Relaxed structures from a DFT study of the gas-phase protolysis Ir(acac)(CO)2 + (CH3)3CNH2 → Ir((CH3)3CNH)(CO)2 + Hacac; Hacac: acetylacetone (enol), acac: acetylacetonate

They can include metastable forms and fragments. Learned potentials proposed many of the starting structures.

A free molecule (6 C, 10 H, 1 Ir, 1 N and 2 O atoms, singlet), relaxed in ωB97X-D3(BJ):
20
pbc="F F F"
Ir -0.713 1.281 1.634
C -0.396 -1.981 -0.807
H -0.459 -2.399 0.209
H -1.395 -2.046 -1.269
H 0.293 -2.603 -1.401
C 0.089 -0.525 -0.757
C 1.464 -0.451 -0.093
H 1.813 0.592 -0.037
H 1.423 -0.854 0.931
H 2.201 -1.035 -0.667
C 0.155 0.061 -2.175
H 0.487 1.11 -2.141
H 0.859 -0.509 -2.802
H -0.834 0.029 -2.66
N -0.875 0.262 0.029
H -1.79 0.219 -0.41
C -0.331 3.026 2.1
O -0.084 4.126 2.311
C -0.89 0.981 3.447
O -1.018 0.717 4.556

The products' complex (11 C, 18 H, 1 Ir, 1 N and 4 O atoms, singlet), relaxed in ωB97X-D3(BJ):
35
pbc="F F F"
Ir -0.322 0.377 -1.419
C -1.226 -3.769 -0.214
H -2.082 -4.168 -0.782
H -0.296 -4.026 -0.736
H -1.245 -4.233 0.783
C -1.363 -2.266 -0.115
O -0.511 -1.604 -0.752
C -2.451 -1.794 0.694
H -3.098 -2.596 1.053
C -2.764 -0.552 1.217
C -3.911 -0.416 2.178
H -3.539 0.007 3.123
H -4.639 0.299 1.765
H -4.407 -1.374 2.374
O -2.167 0.597 1.023
C -1.967 0.23 -2.325
O -2.973 0.098 -2.865
C -0.222 2.14 -1.899
O -0.219 3.251 -2.192
C 1.97 2.27 0.745
H 1.54 1.827 1.657
H 1.18 2.857 0.253
H 2.775 2.964 1.037
C 2.493 1.162 -0.188
C 3.599 0.381 0.536
H 3.987 -0.424 -0.11
H 4.439 1.04 0.809
H 3.211 -0.073 1.463
C 3.082 1.785 -1.462
H 3.463 0.995 -2.126
H 3.906 2.475 -1.219
H 2.325 2.356 -2.019
N 1.43 0.218 -0.536
H -1.504 0.601 0.249
H 1.505 -0.634 0.003
